Calculations on Pt2PdSc4 (R-3m) (partner: sapphire(0001)) with a learned potential, on a structure that it relaxed and DFT didn't yield an interfacial adhesion work W_adh with α-alumina (0001) (MLIP energies and relaxed geometry, without DFT relaxation) of 3.23 J/m2. With a learned potential, on a structure that it relaxed and DFT didn't, we obtain for CaBe2Ge2-type Ir2GdSi2 (partner: sapphire(0001), face: (1 0 0)) an interfacial adhesion work W_adh with α-alumina (0001) (MLIP energies and relaxed geometry, without DFT relaxation) of 1.52 J/m2, a W_ad/W_coh on α-Al2O3(0001) (MLIP, geometry optimized with the MLIP rather than DFT) of 0.36 and an interfacial energy with sapphire(0001) (MLIP, on the MLIP-relaxed structure, no DFT relaxation) of 2.57 J/m2.